crystal  space group  case  method  result
Bi2RuO5  P-1  -  r²SCAN+rVV10  calculated energy band gap 0.3 eV
Ca5Pm7Tl2Sn2N4  P2/m, monoclinic  -  r2SCAN  mean atomic volume 24 Å³/atom
HfW4C5  R3m  compare: mixture  LDA  DFT-LDA atomic volume 10.47 Å³/atom; formation energy in the local density approximation -0.319 eV/atom
BaMn3NiAs3 (barium manganese nickel arsenide)  P4/nmm, tetragonal  -  r2SCAN  mean atomic volume 20 Å³/atom
RbTiF4  P4/nmm  (100) surface  r2SCAN  surface energy 0.5 J/m²
BeB2O4  Pna21, orthorhombic  -  G0W0@r²SCAN  calculated minimum direct gap minus fundamental gap from G0W0, excluding exciton binding 0.10 eV
BiNbSbSe6  C2, monoclinic  -  r²SCAN+rVV10  calculated energy band gap 0.0 eV
Bi2InOsO7 (bismuth indium osmium oxide)  Amm2, orthorhombic  -  r2SCAN  maximum local magnetic moment 0.94 μ_B; μ0M 0.00 T; energy change from FM to the most stable non-FM ordering -154 meV per magnetic atom